{"formula": "HgAgN", "sg": "P-6m2, #187", "xc": "SevenNet-l3i5 (machine-learned potential)", "remark": "doubtful: the cell is unstable against strain in DFT", "Hill-averaged shear modulus G_H [GPa]": 15.96, "aggregate Young's modulus Y (VRH) [GPa]": 44.61, "second-order elastic constant C11 [GPa]": 92.35, "second-order elastic constant C12 [GPa]": 72.11, "second-order elastic constant C13 [GPa]": 42.13, "second-order elastic constant C33 [GPa]": 159.7}
{"formula": "ordered CdSe0.75S0.25", "sg": "P-43m, #215", "case": "+0.5% (001) biaxial strain", "xc": "PBE", "crystal density [g/cc]": 5.156, "nearest-neighbor distance averaged over all atoms [Å]": 2.627, "smallest first-neighbour distance of selenium [Å]": 2.680, "longest Se bond length in the first coordination shell [Å]": 2.681, "lattice strain Δd/d_0 of the (001) planes [%]": -0.706}
{"formula": "CuCs2AsBr6", "sg": "P4/mmm, #123", "xc": "WC", "remark": "doubtful", "density of electronic states g(E) within roughly 0.2 eV on either side of the Fermi level [states/eV per atom]": 0.181}
{"formula": "Al2NiCo", "sg": "P4/mmm, #123", "case": "lattice fixed to that of CoPtAl2", "xc": "PBE", "density of electronic states g(E) within roughly 0.2 eV on either side of the Fermi level [states/eV per atom]": 0.445, "average Fermi velocity [10⁵ m/s]": 5.039, "spin polarization around the Fermi energy [%]": 18.50, "max. atomic spin moment m_s [μB]": 0.656}